Computed values

## reaction of Ru(CO)₅ gas with 5 N₂O gas to form solid ruthenium, 5 CO₂(g) and 5 N₂(g)
CCSD(T) with measured sublimation enthalpies results
enthalpy change of the reaction at 298 K: -17.06 eV

## conversion of RhH(PF₃)₄(g) + 2 H₂O₂(g) into elemental Rh(s) + 4 POF₃(g) + 5/2 H₂(g)
ωB97M(2) with measured sublimation enthalpies results
remark: the same calculation in ωB97M-V missed its lab check
enthalpy change of the reaction at 298 K: -7.08 eV

## reaction Ir(acac)(CO)2(g) + 3/2 O2(g) → Ir(s) + 7 CO(g) + 7/2 H2(g), acac: acetylacetonate
ωB97M(2) with measured sublimation enthalpies results
remark: the same calculation in ωB97M-V missed its lab check
enthalpy change of the reaction at 298 K: -0.31 eV

## the reaction Mo(CH2CHCH2)Cp(CO)2(g) + 16/3 O3(g) → Mo(s) + 8 CO2(g) + 2 CO(g) + 5 H2(g)
ωB97M(2) with measured sublimation enthalpies results
remark: the same calculation in ωB97M-V missed its lab check
enthalpy change of the reaction at 298 K: -42.43 eV

## reaction Nb(N(CH3)2)5(g) + 2 SiHCl3(g) → NbSi2(s) + 5 CH3NCH2(g) + 1/2 H2(g) + 6 HCl(g)
CCSD(T) with measured sublimation enthalpies and rev-vdW-DF2's formation energy of the solid results
enthalpy change of the reaction at 298 K: 8.04 eV

## reaction Al(CH3)3(g) + 1/2 [NiCl2]2(g) → Ni(s) + Al(CH3)Cl2(g) + 2 CH3(g)
ωB97M-V with measured sublimation enthalpies results
remark: this method missed its lab check
enthalpy change of the reaction at 298 K: 0.67 eV

## reaction Sc(Me-amd)Cp2(g) + Al(N(CH3)2)3(g) → ScAl(s) + 3 CH3NCH2(g) + 6 C2H2(g) + 2 HCN(g) + 4 H2(g), Me-amd: N,N'-dimethylacetamidinate
ωB97M-V with measured sublimation enthalpies and rev-vdW-DF2's formation energy of the solid results
remark: this method missed its lab check
enthalpy change of the reaction at 298 K: 22.37 eV

## reaction 2 Ni(tmeda)Cl2(g) + 10 Al(CH3)2Cl(g) → Ni2Al3(s) + 7 Al(CH3)Cl2(g) + 2 tmeda(g) + 13 CH3(g), tmeda: tetramethylethylenediamine
ωB97M(2) with measured sublimation enthalpies and rev-vdW-DF2's formation energy of the solid results
remark: the same calculation in ωB97M-V missed its lab check
enthalpy change of the reaction at 298 K: 19.07 eV